{"compound": "cubic MgZn₃Se₄", "space_group": "P4̄3m", "system": "Cr(Zn), ordered alloy", "method": "HSE06", "remark": "this method missed its lab check on levels", "emission width at 300 K (electron capture at charge +1) [eV]": 0.36}
{"compound": "MgAl₂O₄ spinel", "space_group": "Fd3̄m", "system": "Cd(Al)", "method": "DD-RSH-CAM", "remark": "a lower state may be missing; this method missed its lab check on levels", "emission width at 300 K (electron capture at charge 0) [eV]": 0.70}